F-covered amorphous SiO2 (4.1 F atoms/nm²), ligand transfer F* + BBr3 → Br* + BFBr2, which hands Br to a top Si atom (originally bonded to 3 O and 1 F), 1.45 nm² supercell by HSE06-D3(BJ)//r²SCAN+rVV10 (remark: not checked against measurements; one patch of a glass that a learned potential made; the surface is metastable, as it has a lower form) → ΔE_ads before reaction (negative if bound) -0.65 eV, reaction energy ΔE = E(separated products) − E(separated reactants) -0.09 eV, ΔE_rxn (separated reactants → adsorbed products, before desorption) -0.51 eV, energy of the desorbed gaseous product relative to its adsorbed state 0.42 eV